Calculations on CuMnO<sub>2</sub> [C2/m] with r2SCAN0 yield a shear modulus (isotropic average) of 48.3 GPa, an effective isotropic Young modulus Y of 130 GPa, an effective isotropic Poisson ratio of 0.343, an elastic tensor component C<sub>11</sub> of 143 GPa, an elastic tensor component C<sub>12</sub> of 60.7 GPa and an elastic tensor component C<sub>13</sub> of 85.6 GPa.
Calculations on inyoite (CaB<sub>3</sub>O<sub>3</sub>(OH)<sub>5</sub>·4H<sub>2</sub>O) with r2SCAN+D4 yield an elastic tensor component C<sub>33</sub> of 55.0 GPa, an elastic tensor component C<sub>44</sub> of 21.7 GPa and an elastic tensor component C<sub>66</sub> of 14.2 GPa.